{"formula": "W4Re3", "sg": "I4mm", "xc": "PET-OMat-S (machine-learned potential)", "elastic constant C44 [GPa]": 137.6}